| Compound | Space group | Case | Theory | Remark | Result | measured |
|---|---|---|---|---|---|---|
| WSi2 | #62 | - | DFT (r2SCAN) | - | theoretical band gap 0.00 eV | WSi2 (hexagonal, P6222): band gap = 0.4 eV (film, thermal gap from intrinsic region above 800 K, metastable phase, sheet resistivity vs temperature) |
| In2GePo | #122 | - | r2SCAN+rVV10 | - | density 6.32 g/cm³; energy above competing phases 23 meV/atom; cohesive energy 3.07 eV/atom; states at Fermi level 0.00 per eV per atom | - |
| Ba(O2)3 | C2/c | (11-1) surface | DFT (r2SCAN) | may be polar | surface energy 0.20 J/m² | - |
| Li3La3As4 | #220 | - | hybrid DFT (HSE06) | - | theoretical band gap 0.80 eV | - |